ωB97M-V/SMD//B3LYP-D4 predicts that the aqueous-phase gallium–phosphorus bond oxidation of Ga(OH)2(H2O)-PH2 (a model cluster for GaP) with H2O2 as the oxidizing agent and H3O⁺ present (3 further explicit waters, etchant at 1 mol/L, its parts already together, multistep oxidation) (remark: this method missed its lab check; probably too high, as this functional overestimates saddles with a long O-O bond; the metal has fewer neighbors than in many solids, so may react far more easily than its film; the metal may hold too few waters; ωB97M-V's barriers on metals are below measured ones) has a contribution of implicit solvation to the free energy of activation at 25 °C of 44.7 kJ/mol, a ZPE contribution to ΔG‡ at 25 °C of -12.6 kJ/mol, a ΔH_therm contribution to ΔG‡(25 °C) of 0.0 kJ/mol and an entropic contribution (−TΔS‡) to the Gibbs free energy of activation at 25 °C of 0.3 kJ/mol.